First-principles data

La3CuGeSe7 in P63, No. 173, neutral Ge antisite on the Se site (GeSe) (site 1 of 3), 24-atom cell by r2SCANh → calculated largest energy gap near the Fermi level 1.140 eV, calculated highest occupied to lowest unoccupied eigenvalue gap 1.140 eV, total magnetic moment per cell 2 μB, largest local spin magnetic moment μ_spin 0.587 μB [experiment: undoped La3CuGeSe7 (hexagonal, P63): band gap 2.0 eV (approximate value)]
(0001) alpha-titanium surface in P63/mmc, No. 194, 4.6 Å film by GGA-PBE (remark: doubtful: it includes the strain energy of another functional's geometry) → surface energy per unit area 1.90 J/m^2 [experiment: Ti (P63/mmc): mean surface energy 1.7 J/m²]
(11-20) rhombohedral bismuth surface, 11.4 Å film by GGA-PBE → surface energy per unit area 0.35 J/m^2 [experiment: Bi (phase not stated): mean surface energy 0.55 J/m² (523 K)]
zinc-blende GaP in F-43m, (110) surface, 11.5 Å film by PET-MAD-S 1.6+D3(BJ) (machine-learned potential) → surface energy per unit area 1.05 J/m^2 [experiment: surface energy 1.9 J/m² (zinc-blende, (110) face)]
NbSnS4, Al substitutional on Sn (AlSn) in a sheet, 16.7% Al by GGA-PBEsol → thickness d from the bottommost to the topmost atom 3.120 Å, ⟨d⟩ from the doped site to its 6 NNs 2.434 Å, change in the in-plane area per atom -1.322 %
(0001) A-type lutetium oxide surface, 11.4 Å film by r2SCAN meta-GGA → electron affinity (EA) 2.45 eV [experiment: Lu2O3 (Ia-3): electron affinity 2 eV]
ThGa2 in P6/mmm, No. 191, Si substitutional on Ga (SiGa), under -0.75% of biaxial strain in the (0001) plane, 1 in 16 by r2SCAN meta-GGA → energy of substitution 0.27 eV
ordered Sn0.8Ge0.2SSe in P3m1, No. 156, Cl substitutional on S (ClS) (site 5 of 5), 6.67% Cl by PBE+D3(BJ) → a-axis length 3.712 Å, c lattice constant 29.46 Å, ⟨d⟩ from the doped site to its 3 NNs 2.781 Å, volume change per atom 0.766 %
(100) Ca2As surface in I4/mmm, No. 139, 4.6 Å film by GGA-PBE → E_vac − E_VBM 2.52 eV
H4FeO2Cl2 in C2/m, (110) surface, 17.3 Å film by r2SCAN meta-GGA (remark: doubtful: the cell isn't fully relaxed) → calculated band gap Eg 0.00 eV
TaNbN2 in Pmm2 by GGA-PBEsol → average volume per atom 10.6 Å3/atom
(010) ZrPtSi2 surface in Pmc21, No. 26, 20.8 Å film by GGA-PBE (remark: doubtful: it includes the strain energy of another functional's geometry) → surface energy per unit area 2.32 J/m^2